{"compound": "monoclinic BiAgCa2Te4", "space_group": "P2/m", "method": "r²SCAN", "average Te-site bond length (6 nearest neighbors) [Å]": 3.161}
{"compound": "trigonal HgGeTeO6", "space_group": "P312", "method": "r²SCAN", "volume per atom [Å3/atom]": 12.4}
{"compound": "monoclinic SnAgFrCl2F4", "space_group": "C2", "system": "+1.6% isotropic strain within the (001) plane", "method": "GGA-PBEsol", "computed VBM–CBM gap [eV]": 2.39}
{"compound": "WTeO6", "space_group": "Cmmm", "system": "-0.8% biaxial strain in the (100) plane", "method": "PET-MAD-S 1.6 (machine-learned potential)", "total energy per atom referenced to zero strain [meV atom⁻¹]": 3.041, "average in-plane normal stress (+ tensile, − compressive) [GPa]": -4.097}
{"compound": "triclinic PbIn2HgI3Cl", "space_group": "P-1", "system": "P1-type order, 47% pairs of dissimilar atoms", "method": "MACE-MPA-0 (machine-learned potential)", "G_Hill [GPa]": 4.96, "Young's modulus E in the Hill approximation [GPa]": 12.60, "Γ-point frequency of the computational cell's topmost phonon branch [cm-1]": 160.0, "configurational energy relative to the ordered Cm structure containing 42% unlike pairs [meV atom⁻¹]": 6.818, "Poisson's ratio (Hill)": 0.270, "polycrystalline longitudinal elastic wave velocity v_l [km/s]": 1.688}
{"compound": "monoclinic ordered GeS0.25Se0.5Te0.25", "space_group": "P2/m", "system": "under 1.5 GPa", "method": "r²SCAN", "lattice parameter a [Å]": 6.867, "b [Å]": 3.974, "cell parameter along the c axis [Å]": 6.886, "density ρ [g cm⁻³]": 5.703, "average nearest-neighbor distance ⟨d_NN⟩ [Å]": 2.777, "shortest S nearest-neighbour distance [Å]": 2.760}
{"compound": "trigonal Y6O6TeS2", "space_group": "P-31m", "method": "GGA-PBEsol", "average electron effective mass [m_e]": 0.53}
{"compound": "cubic OsAc2NaSe6", "space_group": "Fm-3m", "method": "GGA-PBEsol", "N(E) within ~0.2 eV of E_F [states/eV per atom]": 0.940}
{"compound": "orthorhombic CdZnRu2Cr", "space_group": "Pmmn", "system": "lattice fixed to that of CrRu2ZnGa", "method": "r²SCAN", "net magnetic moment μ [μB/atom]": 0.20}
{"compound": "Bi2Te3-type indium(III) telluride", "method": "r2SCAN+D4", "N(E) within ~0.2 eV of E_F [states/eV per atom]": 0.225}
{"compound": "rhombohedral Al6TeO12", "space_group": "R-3", "method": "r²SCAN", "average electron effective mass [m_e]": 0.58}
{"compound": "Sr2Zn4Ga3Sn", "space_group": "P-4m2", "system": "at 2 GPa", "method": "GGA-PBEsol", "N(E) within ~0.2 eV of E_F [states/eV per atom]": 0.334}
{"compound": "trigonal Sn2CuNi8Ag", "space_group": "P3m1", "method": "HSE", "remark": "doubtful: it includes the strain energy of another functional's geometry", "ΔE_f [eV/atom]": 0.08}
{"compound": "hexagonal AuMgBa", "space_group": "P-62m", "method": "SevenNet-0 (machine-learned potential)", "remark": "doubtful: it relaxed to a cell whose proportions differ from the given one's by over 8%; without LO-TO splitting", "maximum zone-center phonon frequency (no LO-TO splitting) [cm-1]": 162}
{"compound": "trigonal Ga4Ni", "space_group": "P3121", "method": "r²SCAN", "density ρ [g cm⁻³]": 7.027, "average nearest-neighbor distance ⟨d_NN⟩ [Å]": 2.426, "lattice parameter a [Å]": 6.028, "cell parameter along the c axis [Å]": 7.607, "Ga-site bond distance averaged over the first neighbor shell [Å]": 2.619}
{"compound": "CuAlTe2", "space_group": "R3m", "method": "AM05", "volume per atom [Å3/atom]": 27.8}
{"compound": "tetragonal PtF4 (platinum tetrafluoride)", "space_group": "I41md", "system": "-0.75% uniaxial deformation along [110]", "method": "HSE", "computed minimum direct band gap [eV]": 3.397}
{"compound": "monoclinic Zr3Sr2O8", "space_group": "C2/m", "method": "HSE", "volume per atom [Å3/atom]": 15.4}
{"compound": "monoclinic In3Ag8", "space_group": "C2/m", "system": "shear strain of +1.2% between the [100] and [010] directions", "method": "GGA-PBEsol", "N(E) within ~0.4 eV of E_F [states/eV per atom]": 0.271, "total energy per atom referenced to zero strain [meV atom⁻¹]": 0.496, "τ_shear [GPa]": 0.678}
{"compound": "tetragonal CuIrTi2Zr2", "space_group": "P4/mmm", "method": "AM05", "N(E) within ~0.2 eV of E_F [states/eV per atom]": 0.602}
{"compound": "cubic InCuNiZr", "space_group": "F-43m", "method": "HSE", "computed VBM–CBM gap [eV]": 0.00}
{"compound": "orthorhombic CdMg2S2Te", "space_group": "Cmc21", "system": "+3% isotropic strain within the (001) plane", "method": "HSE", "volume per atom [Å3/atom]": 27.4}
{"compound": "orthorhombic Rb2KCs3O6", "space_group": "Imm2", "method": "GGA-PBEsol", "average electron effective mass [m_e]": 0.60}
{"compound": "C4H6N4O3Se2", "space_group": "P-1", "system": "at 2 GPa", "method": "HSE06+D3", "volume per atom [Å3/atom]": 10.3}